Formula	Case	Functional	Remark	Energy relative to Ab Bc stacking [meV per unit cell]
parallel bilayer of BN in Ab Ab stacking	at +4% biaxial strain, sites lettered from the bottom, anions in capitals	HSE06-D3(BJ) on r2SCAN+rVV10 geometries	not checked against measurements; sensitive to the layer spacing, which this method didn't relax	24.23